| Crystal | Space group | Case | Method | Remark | Result |
|---|---|---|---|---|---|
| dication [Cd(C3H4N2)(H2O)5]²⁺ in water | - | octahedral, singlet, ligand bound by 1 ring N, protonated at ring N; ligand, in any protonation state: imidazole | B3LYP-D4/C-PCM with no outer waters | - | O-H bond distance (most positive H) 0.971 Å; E_ZPE 504.9 kJ/mol; number of atoms directly bonded to the cadmium atom 6 |
| Zr3O | R32 | r2SCAN structure | DFT-HSE06 | - | ballistic conductance per unit area across the (0001) plane 0.205 ×10¹⁵ S/m²; ballistic conductance per unit area across the (10-10) plane 0.127 ×10¹⁵ S/m²; ballistic conductance per unit area across the (11-20) plane 0.127 ×10¹⁵ S/m²; ballistic conductance per unit area across the (10-11) plane 0.131 ×10¹⁵ S/m² |
| beta-Ga2O3 (101) twin GB | - | - | DFT-r2SCAN | not checked against measurements | GB energy 0.274 J/m^2; grain boundary excess volume per unit area 0.02 Å |
| unsupported 6-cation-layer (100) slab cleaved from ferroelectric o-HfO2 (Pca21) | - | polar axis: c, adsorbed HF: 2 per face, cell area: 25 Å² | HSE06 on r2SCAN+rVV10 geometries | this method missed its lab check; sensitive to the arrangement of H; the k-mesh can miss a band edge | ionisation potential from the bulk valence band maximum averaged over the two faces 8.40 eV |